First-principles data

Task: estimate the SCAN result for C1 Mo1 N1 Ta1 (P$\bar{6}$) (remark: doubtful: it includes the strain energy of another functional's geometry).
Answer: formation energy per atom -0.49 eV per atom

Q: What does HSE06@PBE give for ordered Sn$_{0.75}$Ge$_{0.25}$Se (Pm) ((001) in-plane biaxial strain of -1%)?
A: The calculated energy band gap is 0.74 eV.

Task: estimate the Stillinger-Weber (force field) result for sphalerite (ZnS) ((111) in-plane biaxial strain of -1%).
Answer: E$_{strain}$ 1.400 meV per atom and mean in-plane stress σ$_{∥}$ (positive = tensile) -1.175 GPa

Task: estimate the PET-OMAD-S (machine-learned potential) result for Pb1 S1 Sn1 Te1 (R3m).
Answer: formation energy per atom -0.18 eV per atom

Task: estimate the GGA-PBE result for Ga5Sb3Bi2 (R3m) (on the lattice of In5Sb3Bi2) (remark: doubtful).
Answer: electronic density of states near the Fermi level (within about 0.2 eV) 0.139 states/eV per atom

Task: estimate the PBE0@PBE result for an atomically thin sheet of Ag1 B1 P2 S6.
Answer: IP 6.83 eV

Task: estimate the PET-OMat-S (machine-learned potential) result for Cs2Ni3ZrF12 (R-3m).
Answer: B$_{0}$ 44 GPa

Q: What does GGA-PBEsol give for an atomically thin sheet of Pt1 S1 Se5 Sn2 (remark: doubtful)?
A: The IP is 5.68 eV.

Q: What does GGA-PBEsol give for ordered Mg$_{0.5}$Hg$_{0.5}$O (P3m1)?
A: The mean atomic volume is 14.4 Å3/atom.

Task: estimate the GGA-PBE result for ordered HgS$_{0.5}$Se$_{0.5}$ (P3m1) (+1.5% [0001] uniaxial strain).
Answer: strain averaged over the two transverse directions -0.441 %

Task: estimate the PET-OMat-S (machine-learned potential) result for Bi1 In1 N2 (R$\bar{3}$m).
Answer: Voigt–Reuss–Hill shear modulus 58.31 GPa, Young's modulus E in the Hill approximation 155.1 GPa, elastic constant C$_{11}$ 228.6 GPa, elastic constant C$_{12}$ 104.9 GPa, elastic constant C$_{13}$ 115.2 GPa and elastic constant C$_{33}$ 246.9 GPa

Q: What does GGA-PBEsol give for C1 Ge1 Sn2 (P$\bar{4}$m2) ((001) in-plane biaxial strain of -2%)?
A: The mean atomic volume is 21.2 Å3/atom.